At the r2SCAN level, argon at an interstitial site (Arᵢ) in orthorhombic tritantalum pentanitride shows a Bader charge on Ar for defect charge state q = 0 of -0.09 e.
According to r2SCAN, interstitial Ar in wurtzite ZnO [P63mc] has a Bader charge on Ar for defect charge state q = 0 of -0.04 e.